Simulation summary

r2SCAN gives the neutral V_Pd defect in LiLaPd₂ [Pmmn] (Pd-rich) a formation energy of 1.27 eV.
r2SCAN predicts that Fe2Zn3 [I4/mmm] has a formation energy of -0.01 eV per atom.